Calculated properties

formula	space group	system	theory	result	experimental value
2H-SiC	P63mc	-	Vashishta (force field)	lowest optical phonon at the zone centre (negative if imaginary) 262.9 cm⁻¹	-
ErNbO₂	R-3m	-	MACE-MPA-0 (machine-learned potential)	shear modulus (Hill average) 108.2 GPa; Young's modulus (Hill average) 285.0 GPa; elastic constant C11 384.4 GPa; elastic constant C12 174.5 GPa; elastic constant C13 211.6 GPa; elastic constant C33 378.3 GPa	-
InGa₃Sb₄	I-42m	ordered, space group Fmm2	GGA-PBEsol	energy relative to the P-4m2 order -1.845 meV/atom	-
ZnSe (zinc(II) selenide)	P6₃mc	in the ZnS lattice	GGA-PBEsol	calculated smallest direct gap 1.941 eV	unstrained ZnSe (wurtzite, P63mc): band gap = 2.8 eV (300 K, direct)